## AuAsO4 (C2/c, No. 15)
DFT-r2SCAN results
distance between the nearest arsenic and oxygen atoms: 1.70 Å
distance between the nearest gold and oxygen atoms: 1.98 Å

## CH3O3PPb (R-3, No. 148), (11-20) face, terminated by H over a half-occupied layer of H and C, from the bulk band edges
DFT-HSE06 results
ionisation energy: 6.8 eV